We ran LAK on lithium aluminum selenide (I-42d, #122) (remark: doubtful: it includes the strain energy of another functional's geometry) and found that its E_form is -1.24 eV/atom.

We ran DFT (LDA) on Zr3NiIrPdAl3 (P-6, #174) and found that its E_form is -0.82 eV/atom.

We ran r2SCAN+D3(BJ) on ordered Ba0.5Sr0.5Tl2O2 (P2/m, #10) and found that its E_form is -1.62 eV/atom.

When Ta2CN (Cmc21, #36) is calculated with hybrid DFT (HSE06) (remark: doubtful: it includes the strain energy of another functional's geometry), the E_form is -0.80 eV/atom.